## Pd2Au2AgCu2 (#12)
DFT-r2SCAN results
density of states within about 0.4 eV of the Fermi energy: 0.290 states/eV per atom

## barium silicide (#191), substitutional Li on the Si site, 1 of 24 replaced
r2SCAN+rVV10 results
density of states within about 0.4 eV of the Fermi energy: 0.438 states/eV per atom

## Ta3Co2Cu (#123)
AM05 results
density of states within about 0.4 eV of the Fermi energy: 1.011 states/eV per atom

## NbSn2S3Se3 (#156), substitutional Cl on the Se site (site 1 of 3), 1 of 12 replaced
HSE06+D3(BJ) results
remark: doubtful: the average over energy may be far from the value at the Fermi level itself, and can even change the other way
density of states within about 0.4 eV of the Fermi energy: 0.165 states/eV per atom

## Hf3GeCN (#164), substitutional Si on the Ge site, 1 of 6 replaced
DFT-r2SCAN results
density of states within about 0.4 eV of the Fermi energy: 0.290 states/eV per atom

## Ca3Sn (P63/m)
DFT-r2SCAN results
density of states within about 0.4 eV of the Fermi energy: 0.384 states/eV per atom

## La4CuZn (#123), substitutional Cd on the Cu site, 1 of 4 replaced
optB88-vdW results
density of states within about 0.4 eV of the Fermi energy: 1.296 states/eV per atom

## CaNi4O8 (#166), substitutional Sb on the Ni site (site 1 of 2), with 25% antimony
MN15-L results
density of states within about 0.4 eV of the Fermi energy: 0.092 states/eV per atom
spin polarisation in the vicinity of the Fermi level: 95.08 %
total spin moment m_s of the cell: 3 Bohr magnetons
max. atomic spin moment m_s: 0.870 Bohr magnetons

## Co3BSn (#221), neutral missing B atom, 35-site supercell
DFT-PBEsol results
density of states within about 0.4 eV of the Fermi energy: 0.833 states/eV per atom
spin polarisation in the vicinity of the Fermi level: -9.11 %
total spin moment m_s of the cell: 3.551 Bohr magnetons
max. atomic spin moment m_s: 0.512 Bohr magnetons

## Ni3Au2CuSn2 (#6), neutral Cu on the Ni site (site 3 of 3), 32-site supercell
optB88-vdW results
density of states within about 0.4 eV of the Fermi energy: 0.541 states/eV per atom

## Ni2Sn2Sb (#2)
BEEF-vdW results
density of states within about 0.4 eV of the Fermi energy: 0.452 states/eV per atom

## SrRh2SiGe (#107), neutral missing Ge atom, 25-site supercell
DFT-HSE06 results
density of states within about 0.4 eV of the Fermi energy: 0.302 states/eV per atom

## Rb2Cu2HfTe4 (C2/m), As substituting for Te (3-fold site), 12.5% As
DFT-PBEsol results
remark: doubtful
density of states within about 0.4 eV of the Fermi energy: 0.208 states/eV per atom

## La2Pd3AgP4 (#115)
DFT-r2SCAN results
density of states within about 0.4 eV of the Fermi energy: 0.328 states/eV per atom

## SrScSb (#139)
DFT-r2SCAN results
density of states within about 0.4 eV of the Fermi energy: 1.014 states/eV per atom

## CaScPt2Al (#119), neutral H interstitial, 25-site supercell
r2SCAN+rVV10 results
density of states within about 0.4 eV of the Fermi energy: 0.503 states/eV per atom

## Pd12AuBi3 (#123), substitutional Cu on the Pd site (site 2 of 5), 1 of 24 replaced
DFT-r2SCAN results
density of states within about 0.4 eV of the Fermi energy: 0.480 states/eV per atom

## Ti5Ge3 (#69)
r2SCAN+D3(BJ)-ATM results
density of states within about 0.4 eV of the Fermi energy: 0.970 states/eV per atom

## palladium
DFT (LDA) results
density of states within about 0.4 eV of the Fermi energy: 1.800 states/eV per atom

## Mg2Rh (#189), substitutional In on the Mg site (12-fold site), 1 of 18 replaced
BEEF-vdW results
density of states within about 0.4 eV of the Fermi energy: 0.354 states/eV per atom

## Ti2SiAs3 (P-4m2), neutral O interstitial, 24-atom cell
optB86b-vdW results
density of states within about 0.4 eV of the Fermi energy: 0.349 states/eV per atom

## Y4C2Te (#11), neutral missing Y atom (14-fold site), 28-site supercell
DFT-r2SCAN results
density of states within about 0.4 eV of the Fermi energy: 0.421 states/eV per atom

## Ta3Mn (#223), substitutional Nb on the Ta site, 1 of 24 replaced
BEEF-vdW results
density of states within about 0.4 eV of the Fermi energy: 1.087 states/eV per atom

## Ti4Nb2CN5 (#12), substitutional Cl on the N site (site 3 of 3), 1 of 15 replaced
DFT-PBEsol results
density of states within about 0.4 eV of the Fermi energy: 0.411 states/eV per atom